Simulation summary

1. Sn2PO4Cl (space group Ama2): PBE directional harmonic mean hole mass ⟨1/m$_h$*⟩⁻¹ 0.674 mₑ
2. Pb$_3$SiSe (space group P3m1): vdW-DF-cx N(E) within ~0.2 eV of E$_F$ 0.509 states/eV per atom
3. Ni$_8$In$_3$Bi (space group P-6m2): PBEsol (remark: doubtful: it includes the strain energy of another functional's geometry) ΔH$_f$ 0.1 eV/atom
4. Pd2GeSi (space group Pmn21), -1% biaxial strain in the (010) plane: PBEsol longest Si bond length in the first coordination shell 2.862 Å, out-of-plane strain ε$_⊥$ for the (010) orientation 1.166 %
5. Al$_2$NP (space group R3m), ε = -2.25% along [0001], all other strain components zero: PBE elastic strain energy 6.839 meV per atom, applied uniaxial stress (σ > 0 for tension) -6.309 GPa
6. TaNbC$_2$ (space group P-6m2), (0001) biaxial strain, ε = -0.8%: PBE cell volume per atom 11 Å³ per atom
7. SrLaGaO4 (space group I4mm), +1.5% biaxial strain in the (110) plane, other dimensions held: PBEsol electron band mass 0.67 mₑ
8. TiNbO$_4$ (space group I-4m2), (001)-plane biaxial strain: +2.4%, cell clamped out of plane: PBEsol calculated band gap 0.0 eV
9. LaSO (space group Cmce), +0.75% uniaxial strain parallel to [100]: r2SCAN (remark: doubtful) directional harmonic mean hole mass ⟨1/m$_h$*⟩⁻¹ 0.889 mₑ
10. Co$_3$Au$_3$Sn$_2$ (space group R3m): LDA cell volume per atom 16 Å³ per atom
11. CdZnSSe (space group Pmm2): PET-MAD-S 1.6 (machine-learned potential) (remark: without LO-TO splitting) top zone-centre optical mode 274 cm^-1
12. MnSe$_2$O$_5$ (space group C2/c): r2SCAN maximum site-projected spin moment 4.560 μ_B